DFT results

DFT (r2SCAN) predicts that Sr2Ag3Zn4In (space group P-4m2) has a principal component of the electric field gradient at the strontium site of 1.79 ×10²¹ V/m², a (V_xx − V_yy)/V_zz at the Sr site of 0.30, a magnitude of C_Q(Sr) of 13.2 MHz, a highest NQR transition frequency for Sr of 2.18 MHz, a principal component of the electric field gradient at the indium site of -6.11 ×10²¹ V/m² and a (V_xx − V_yy)/V_zz at the In site of 0.00.